## Hg3AsS4Cl [P63mc]
DFT (PBE) results
E_form: -0.25 eV/atom